Simulation summary

Ag2ZnSn (space group P4/mmm)
functional: r2SCAN+rVV10
atomic volume: 19 Å³ per atom

ordered Mg0.25Hg0.75O (space group R-3m)
functional: r2SCAN+rVV10
atomic volume: 15 Å³ per atom

LiCuMnGeO4 (space group I-4), start: HSE06
functional: spin-polarised G0W0@HSE06 (with r2SCAN+U's spin-orbit coupling added)
HSE06+G0W0 band gap with spin-orbit coupling: 2.17 eV
conduction-band-edge exchange splitting ΔE_ex (G₀W₀/HSE06 + SOC): 0.00 eV
energy of the lowest unoccupied d state above the CBM (G0W0 on HSE06, with SOC): 3.40 eV

LaCo9Si4 (space group I4/mcm)
functional: PBEsol
remark: the magnetic order is undecided
magnetic moment: 0.2 μB per atom

Al2HfS5 (space group P-1), non-spin-polarized
functional: r2SCAN+rVV10
E_f: -1.4 eV/atom

Ca2Cu5CoO8 (space group P-4m2)
functional: r2SCAN+U
largest local moment: 2.45 μB
magnetization: 0.00 T
energy by which FM order is favored over the best competing order: -76 meV per magnetic atom

VPd5 (space group P4/mmm)
functional: r2SCAN
mass per unit volume: 11.01 g cm⁻³
energy above the convex hull of competing phases: 12 meV atom⁻¹
atomisation energy per atom: 4.41 eV/atom
density of states at the Fermi level: 0.94 per eV per atom

Be15Al4O21 (space group Cm)
functional: G0W0@r2SCAN, before the exciton
theoretical fundamental gap from G0W0 without electron–hole interaction: 10.58 eV